First-principles data

At the transition-state theory on optB88-vdW//r2SCAN+rVV10 level, the reaction O-[C4H12NSi]* + CoCp2 → O-Co(C5H5)* + [C4H12NSi]C5H5 (CoCp2 = bis(cyclopentadienyl)cobalt) at a full inhibitor layer of bis(dimethylamino)dimethylsilane (bound by SiMe2(NMe2)2 + H* → SiC4H12N* + C2H7N; 2.1 per nm²) on amorphous SiO2 with 4.1 OH per nm² (1.45 nm² cell, gas at 10 Pa) (remark: not checked against measurements; from a constrained structure, not a true saddle; its electronic state is in doubt; one patch of a glass that a learned potential made; the slab has a lower form; with estimated vibrations) shows a log10 of the rate constant of the reaction from the adsorbed state in s⁻¹ (250 °C) of -31.1.